Computed values

Na5InS4 (space group P2_1/m) | r²SCAN | E_above_hull 0.0 meV atom⁻¹ | E_coh per atom 3.19 eV/atom | density 2.56 g cm⁻³